Computed values

When Hf5NbRu4 (#123) is calculated with GAM (remark: doubtful: it includes the strain energy of another functional's geometry), the formation energy is -0.58 eV per atom.

We ran HSE06 on Sr2CuGe2 (#12) and found that its density of states within about 0.2 eV of the Fermi level is 0.390 states/eV per atom.